| crystal | system | functional | remark | Arrhenius activation energy for product desorption into the gas phase at 250 °C [eV] | log10 of the product desorption prefactor in s⁻¹ (250 °C) | decadic logarithm of the rate constant for release of the gaseous product from the surface in s⁻¹ at 250 °C |
|---|---|---|---|---|---|---|
| methyl-terminated amorphous SiO₂ with residual OH (2.8 Si-CH₃ and 1.4 OH per nm²), a model of SiOCH | reaction O-H* + MoO2Br2 → O-MoO2Br* + HBr, 1.45 nm² cell, gas at 10 Pa | transition-state theory on r2SCAN+rVV10 | not checked against measurements; one patch of a glass that a learned potential made; the slab may have a lower form | 0.24 | 14.6 | 12.3 |
| a-HfO₂ with an OH site density of 6.7 sites/nm² | reaction O-H* + HfCp(OMe)3 → O-Hf(C5H5)(OMe)2* + MeOH (HfCp(OMe)3 = (cyclopentadienyl)trimethoxohafnium), 1.19 nm² cell, gas at 10 Pa | transition-state theory on r2SCAN+rVV10 | not checked against measurements; includes a surface proton's move; one patch of a glass that a learned potential made | 0.49 | 17.0 | 12.3 |